compound  space group  system  functional  calculated E_gap [eV]
ordered CdS0.25Se0.25Te0.5  Pmm2  -  HSE06@PBE  1.24
V2CrRh9  P4/mmm  fixed V2CrCo9 cell  r2SCAN  0.00